First-principles data

Task: estimate the HSE06-D3(BJ)//r2SCAN+rVV10 result for the reaction Ga* + 3 F* + 2 Hacac(g) → GaF(acac)2(g) + 2 HF(g) at the added Ga atom (originally bonded to 6 F) on GaF3(01-12) with one added GaF3 unit (2.01 nm² cell) (remark: r2SCAN+rVV10 missed its lab check on which materials etch).
Answer: overall ΔE per removed atom 1.43 eV

Task: estimate the r2SCAN+rVV10 result for the reaction Zr* + 4 F* + Si(CH3)3(OCH3)(g) → Zr vacancy + ZrF3(OCH3)(g) + SiF(CH3)3(g) at a top Zr atom (originally bonded to 6 F) on β-ZrF4 (-111) surface (in-plane supercell area: 1.80 nm2) (remark: this method missed its lab check on which materials etch).
Answer: overall ΔE per removed atom 2.58 eV

Task: estimate the rev-vdW-DF2//r2SCAN+rVV10 result for the reaction Hf* + 4 F* + 3 Hacac(g) → HfF(acac)3(g) + 3 HF(g) at the added Hf atom (originally bonded to 6 F) on HfF4(100) surface with one added formula unit of HfF4 (in-plane supercell area: 1.52 nm2) (remark: r2SCAN+rVV10 missed its lab check on which materials etch).
Answer: overall ΔE per removed atom 1.40 eV

Task: estimate the RPBE//r2SCAN+rVV10 result for the reaction Hf* + 4 F* + HI(g) → Hf vacancy + HfF3I(g) + HF(g) at a top Hf atom (originally bonded to already come out onto the surface, 6.3 Å from its site, and has 6 F) on fluorinated m-HfO2(-111) with 18.3 F/nm² (1.31 nm² cell of a rebuilt version of the surface) (remark: r2SCAN+rVV10 missed its lab check on which materials etch; the surface has many rebuilt forms, and lower ones may exist; the surface is metastable, as it has a lower form).
Answer: overall ΔE per removed atom 1.39 eV

Q: What does HSE06-D3(BJ)//r2SCAN+rVV10 give for the reaction Al* + 3 F* + Sn(acac)2(g) → Al vacancy + AlF2(acac)(g) + SnF(acac)(g) at a top Al atom (originally bonded to 3 F and 3 O) on α-Al2O3(0001) slab with a fluorinated surface holding 10.2 F per nm² (1.37 nm² cell of a rebuilt version of the surface) (remark: r2SCAN+rVV10 missed its lab check on which materials etch; the starting site has a lower form; the surface has many rebuilt forms, and lower ones may exist)?
A: The overall ΔE per removed atom is 3.11 eV.

Task: estimate the ωB97M-V//r2SCAN+rVV10 result for the reaction Al* + 3 F* + 2 SiI4(g) → Al vacancy + AlFI2(g) + 2 SiFI3(g) at a top Al atom (originally bonded to 5 F) on α-AlF3(01-12) (CN = 5 site) (in-plane supercell area: 1.92 nm2) (remark: r2SCAN+rVV10 missed its lab check on which materials etch).
Answer: overall ΔE per removed atom 4.96 eV

Task: estimate the r2SCAN+rVV10 result for the reaction In* + 3 HCl(g) + 2 CO(g) → In vacancy holding 3 H + InCl3(CO)2(g) at a top In atom (originally bonded to 5 O) on clean In2O3(111), bixbyite (D5_3) structure (in-plane supercell area: 1.78 nm2) (remark: not checked against measurements).
Answer: overall ΔE per removed atom -2.03 eV

Task: estimate the RPBE//r2SCAN+rVV10 result for the reaction Sn* + 4 F* + 3 Al(CH3)3(g) → Sn vacancy + SnF(CH3)3(g) + 3 AlF(CH3)2(g) at a top Sn atom (originally bonded to 6 F) on (001) surface of SnF4 (in-plane supercell area: 1.65 nm2) (remark: r2SCAN+rVV10 missed its lab check on which materials etch).
Answer: overall ΔE per removed atom -2.70 eV

Q: What does RPBE//r2SCAN+rVV10 give for the reaction Y* + 3 F* + HNMe2(g) → Y vacancy + YF2(NMe2)(g) + HF(g) at a top Y atom (originally bonded to 8 F) on (010) surface of YF3 (in-plane supercell area: 1.66 nm2) (remark: r2SCAN+rVV10 missed its lab check on which materials etch)?
A: The overall ΔE per removed atom is 4.91 eV.

Task: estimate the rev-vdW-DF2//r2SCAN+rVV10 result for the etch reaction LiF(s) + 2 CO(g) → LiF(CO)2(g) of solid LiF (Fm-3m) (remark: only r2SCAN+rVV10 has a lab check's verdict).
Answer: overall ΔE per removed atom 2.03 eV

Task: estimate the r2SCAN+rVV10 result for the reaction Hf* + 4 F* + 3 Al(CH3)3(g) → Hf vacancy + HfF(CH3)3(g) + 3 AlF(CH3)2(g) at a top Hf atom (originally bonded to 6 F) on HfOF2 in amorphous form (in-plane supercell area: 1.39 nm2) (remark: this method missed its lab check on which materials etch; one site of one small amorphous model).
Answer: overall ΔE per removed atom 3.68 eV

Q: What does HSE06-D3(BJ)//r2SCAN+rVV10 give for the etch reaction NiCl2(s) + 2 SMe2(g) → NiCl2(SMe2)2(g) of bulk NiCl2 (R-3m) (remark: only r2SCAN+rVV10 has a lab check's verdict; another spin state is close in energy)?
A: The overall ΔE per removed atom is 0.36 eV.

Task: estimate the HSE06-D3(BJ)//r2SCAN+rVV10 result for the etch reaction LaF3(s) + H2(g) → LaHF2(g) + HF(g) of bulk LaF3 (P-3c1) (remark: only r2SCAN+rVV10 has a lab check's verdict).
Answer: overall ΔE per removed atom 6.74 eV

Q: What does ωB97M-V//r2SCAN+rVV10 give for the reaction Sr* + 2 F* + H(Me2amd)(g) → Sr vacancy + SrF(Me2amd)(g) + HF(g) (Me2amd = N,N'-dimethylacetamidinate) at a top Sr atom (originally bonded to 7 F) on SrF2(111) (1.29 nm² cell) (remark: r2SCAN+rVV10 missed its lab check on which materials etch)?
A: The overall ΔE per removed atom is 7.24 eV.

Task: estimate the HSE06-D3(BJ)//r2SCAN+rVV10 result for the reaction Zn* + 2 F* + H(Me2amd)(g) → Zn vacancy + ZnF(Me2amd)(g) + HF(g) (Me2amd = N,N'-dimethylacetamidinate) at a top Zn atom (originally bonded to 5 F) on (110) surface of ZnF2 (in-plane supercell area: 1.65 nm2) (remark: r2SCAN+rVV10 missed its lab check on which materials etch).
Answer: overall ΔE per removed atom 3.40 eV

Task: estimate the rev-vdW-DF2//r2SCAN+rVV10 result for the reaction Al* + 3 F* + 3 CH3OH(g) → Al vacancy + Al(OCH3)3(g) + 3 HF(g) at a top Al atom (originally bonded to 4 F and 2 O) on AlOF in amorphous form (1.39 nm² cell of a rebuilt version of the surface) (remark: r2SCAN+rVV10 missed its lab check on which materials etch; one site of one small amorphous model).
Answer: overall ΔE per removed atom 6.15 eV

Q: What does HSE06-D3(BJ)//r2SCAN+rVV10 give for the reaction Zr* + 4 F* + Hacac(g) → Zr vacancy + ZrF3(acac)(g) + HF(g) at a top Zr atom (originally bonded to already come out onto the surface, 6.4 Å from its site, and has 6 F) on fluorinated m-ZrO2(-111) with 18.0 F/nm² (1.33 nm² cell of a rebuilt version of the surface) (remark: r2SCAN+rVV10 missed its lab check on which materials etch; the surface has many rebuilt forms, and lower ones may exist; the surface is metastable, as it has a lower form)?
A: The overall ΔE per removed atom is 2.23 eV.

Task: estimate the HSE06-D3(BJ)//r2SCAN+rVV10 result for the etch reaction MgF2(s) + NH3(g) → MgF2(NH3)(g) of bulk MgF2 (P42/mnm) (remark: only r2SCAN+rVV10 has a lab check's verdict).
Answer: overall ΔE per removed atom 2.99 eV

Q: What does RPBE//r2SCAN+rVV10 give for the reaction Hf* + 4 F* + 4 SiBr4(g) → Hf vacancy + HfBr4(g) + 4 SiFBr3(g) at a top Hf atom (originally bonded to already come out onto the surface, 6.3 Å from its site, and has 6 F) on fluorinated m-HfO2(-111) with 18.3 F/nm² (1.31 nm² cell of a rebuilt version of the surface) (remark: r2SCAN+rVV10 missed its lab check on which materials etch; the surface has many rebuilt forms, and lower ones may exist; the surface is metastable, as it has a lower form)?
A: The overall ΔE per removed atom is 0.15 eV.

Q: What does r2SCAN+rVV10 give for the reaction Ga* + 3 F* + SiCl4(g) → Ga vacancy + GaF2Cl(g) + SiFCl3(g) at a top Ga atom (originally bonded to 3 F and 2 O) on fluorinated β-Ga2O3(010) with 11.6×10¹⁴ F/cm² (in-plane supercell area: 1.37 nm2) (remark: this method missed its lab check on which materials etch; the surface is metastable, as it has a lower form)?
A: The overall ΔE per removed atom is 4.01 eV.

Q: What does RPBE//r2SCAN+rVV10 give for the reaction In* + 3 F* + HNMe2(g) → In vacancy + InF2(NMe2)(g) + HF(g) at a top In atom (originally bonded to 6 F) on (01-12) surface of InF3 (in-plane supercell area: 1.17 nm2) (remark: r2SCAN+rVV10 missed its lab check on which materials etch)?
A: The overall ΔE per removed atom is 3.78 eV.

Q: What does rev-vdW-DF2//r2SCAN+rVV10 give for the reaction Mn* + 2 Cl* + 2 NH3(g) → Mn vacancy + MnCl2(NH3)2(g) at a top Mn atom (originally bonded to 5 Cl) on MnCl2(10-14) (1.58 nm² cell) (remark: not checked against measurements)?
A: The overall ΔE per removed atom is 0.50 eV.

Q: What does HSE06-D3(BJ)//r2SCAN+rVV10 give for the reaction Sc* + 3 F* + CH4(g) → Sc vacancy + ScF2(CH3)(g) + HF(g) at a top Sc atom (originally bonded to 6 F) on six-coordinated surface site of ScF3(100) (in-plane supercell area: 1.62 nm2) (remark: r2SCAN+rVV10 missed its lab check on which materials etch; includes a rearrangement of the surface; the vacancy's form may be peculiar to r2SCAN+rVV10)?
A: The overall ΔE per removed atom is 7.60 eV.

Q: What does RPBE//r2SCAN+rVV10 give for the reaction Cu* + 2 Cl* + CH4(g) → Cu vacancy + CuCl(CH3)(g) + HCl(g) at a top Cu atom (originally bonded to 4 Cl) on (001) surface of CuCl2 (in-plane supercell area: 1.67 nm2) (remark: r2SCAN+rVV10 missed its lab check on which materials etch; a lower magnetic state may exist; its electronic state is in doubt)?
A: The overall ΔE per removed atom is 2.68 eV.

Q: What does ωB97M-V//r2SCAN+rVV10 give for the reaction Zn* + 2 F* + Zn(C2H5)2(g) → Zn vacancy + 2 ZnF(C2H5)(g) at a top Zn atom (originally bonded to 4 F and 1 O) on fluorinated w-ZnO(10-10) (11.9 F/nm²) (in-plane supercell area: 1.34 nm2) (remark: r2SCAN+rVV10 missed its lab check on which materials etch; the surface is metastable, as it has a lower form)?
A: The overall ΔE per removed atom is 2.12 eV.

Q: What does RPBE//r2SCAN+rVV10 give for the etch reaction Ir(s) + 2 HCOOH(g) → Ir(HCOO)2(g) + H2(g) of bulk Ir (Fm-3m) (remark: only r2SCAN+rVV10 has a lab check's verdict)?
A: The overall ΔE per removed atom is 3.74 eV.